| crystal | space group | system | theory | formation energy [eV] |
|---|---|---|---|---|
| Ti2SiGe | Pmmm | neutral Si-on-Ti antisite (site 2 of 2), 32-atom cell, from the pure elements | PBE | 1.58 |